Calculated properties

Ba3Hf2VO9 (C2/m, No. 12) was studied in r2SCAN+U shifted to the HSE06 gap, where its n_∞ equals 2.09, its electronic dielectric constant equals 4.37, its optical constant n at 589 nm equals 2.14, its Δn(λ → ∞) equals 0.067, its 589 nm birefringence equals 0.082 and its Abbe no. equals 29. Within r²SCAN, Mg4AuIn3 (P4/mmm) is found to have a ΔE_f of -0.25 eV/atom. MnRh5Ga4 (P4/mmm, No. 123) was studied in r²SCAN, where its shear modulus equals 90.0 GPa, its elastic modulus (E) equals 235 GPa, its Poisson's ratio ν equals 0.31, its density ρ equals 10.3 g/cm^3, its hydrostatic bulk modulus equals 203 GPa and its A^U equals 0.02. Ti6Zn5Al (Cmmm, No. 65) was studied in r²SCAN, where its elastic constant C11 equals 228 GPa, its elastic constant C12 equals 18.9 GPa, its elastic constant C13 equals 123 GPa, its elastic constant C22 equals 230 GPa, its elastic constant C23 equals 122 GPa and its elastic constant C33 equals 129 GPa. Tl5LaS4 (C2/m, No. 12) was studied in r2SCAN+rVV10, where its m_e* along b equals 0.27 m_0, its electron effective mass at 20° from the normal to the ab plane equals 0.28 m_0 and its conduction-band effective mass at 20° from the a axis equals 1.1 m_0. Within r²SCAN, Hf6Co5Ru (Immm) is found to have a bulk resistivity times mean free path along the axis where the product is largest of 21.3 ×10⁻¹⁶ Ω m² and a spin polarisation of the current of 43 %. Within r²SCAN, alpha-Eu2GeS4 is found to have a hydrostatic pressure coefficient of the energy gap of -49.9 meV/GPa, a calculated band-gap deformation potential dE_g/d ln V of 1.86 eV, a calculated volume deformation potential of the minimum direct band gap of 1.86 eV, a d ln μ/d ln V of the magnetic moment μ of 0.01 and a hydrostatic bulk modulus of 37.2 GPa. Within r²SCAN, niobium diantimonide (NbSb2) (I4/mcm, No. 140) is found to have an absorption cross section per particle volume (C_abs/V) for a small sphere immersed in water, 400 to 700 nm of 8.8 μm²/μm³ and an absorption cross section per particle volume (C_abs/V) for a small sphere immersed in water, 700 to 1350 nm of 5.7 μm²/μm³. Within r²SCAN, Y6ON5 (C2/m, No. 12) is found to have a shear modulus of 124 GPa, an elastic modulus (E) of 300 GPa, a Poisson's ratio ν of 0.20, a density ρ of 5.92 g/cm^3, a hydrostatic bulk modulus of 169 GPa and an A^U of 0.00. Within r2SCAN+rVV10, KPrGeSe4 (P2_1, No. 4) is found to have an elastic constant C11 of 59.9 GPa, an elastic constant C12 of 14.5 GPa, an elastic constant C13 of 12.5 GPa, an elastic constant C22 of 54.7 GPa, an elastic constant C23 of 10.3 GPa and an elastic constant C33 of 35.7 GPa. La5ZnIn4 (P4/mmm, No. 123) was studied in r²SCAN, where its partial DOS of La 5d states at E_F per eV and La atom equals 0.79, its partial DOS of La 4f states at E_F per eV and La atom equals 0.073, its partial DOS of Zn 3d states at E_F per eV and Zn atom equals 0.013, its partial DOS of In 5s states at E_F per eV and In atom equals 0.033 and its partial DOS of In 5p states at E_F per eV and In atom equals 0.32. Within r2SCAN+rVV10 shifted to the HSE06 gap, C22H20Mn2N4O12P2 (P-1, No. 2) is found to have a refractive index at 589 nm for light polarized at 29° to a of 1.54, a refractive index n for 589 nm light polarised at 30° to the c axis of 1.75 and a RI at 589 nm (vibration direction 50° from b) of 1.90.